DFT results

Y2Hf4Al3N3 (space group C2/c) by r²SCAN -> avg. Bader charge (Y) 1.61 e, avg. Bader charge (Hf) 1.42 e, avg. Bader charge (Al) -1.01 e, avg. Bader charge (N) -1.96 e
Ni-Rh-Ir compound Ni8RhIr2 (space group C2/m, no. 12) by r²SCAN -> avg. Bader charge (Ni) 0.14 e, avg. Bader charge (Rh) -0.31 e, avg. Bader charge (Ir) -0.41 e
KTlSiSe3 (space group C2/m, no. 12) by r2SCAN+rVV10 -> avg. Bader charge (K) 0.83 e, avg. Bader charge (Tl) 0.55 e, avg. Bader charge (Si) 2.22 e, avg. Bader charge (Se) -1.20 e
Au6SnSb (gold tin antimonide) (space group I4/mmm, no. 139) by r²SCAN -> avg. Bader charge (Au) -0.25 e, avg. Bader charge (Sn) 0.88 e, avg. Bader charge (Sb) 0.62 e
Ba3Ca2Mg7 (space group R-3m) by r²SCAN -> avg. Bader charge (Ba) 0.99 e, avg. Bader charge (Ca) 1.06 e, avg. Bader charge (Mg) -0.73 e
EuSb2O4Cl (space group P4/mmm, no. 123) by r²SCAN -> avg. Bader charge (Eu) 2.10 e, avg. Bader charge (Sb) 1.96 e, avg. Bader charge (O) -1.32 e, avg. Bader charge (Cl) -0.74 e
Ti5Rh4Ga (space group P4/mmm) by r²SCAN -> avg. Bader charge (Ti) 1.36 e, avg. Bader charge (Rh) -1.47 e, avg. Bader charge (Ga) -0.92 e
La3RhSn3Ge2 (lanthanum rhodium tin germanide) (space group P-62m, no. 189) by r²SCAN -> avg. Bader charge (La) 1.41 e, avg. Bader charge (Rh) -1.00 e, avg. Bader charge (Sn) -0.28 e, avg. Bader charge (Ge) -1.19 e